| Compound | Symmetry | Case | Method | Remark | ΔE_sub [eV] |
|---|---|---|---|---|---|
| SnGe₂Sb₂Te₆ | Cm | Ga dopant on a Ge site (site 1 of 2), 1 in 6 | LDA | doubtful: it includes the strain energy of another functional's geometry | -0.3 |
| InGa₃Al₂N₆ | Pm | Pb dopant on an Al site (site 2 of 2), 1 in 4 | PBEsol | - | 5.7 |
| ordered CdSe₀.₅Te₀.₅ | P3m1 | Sb dopant on a Te site, 1 in 9 | PBEsol | - | 1.5 |
| ordered Ge₀.₅SiSn₀.₅C | P3m1 | B dopant on a C site (next to 3 Si and 1 Sn), 1 in 8 | LDA | doubtful: it includes the strain energy of another functional's geometry | -1.4 |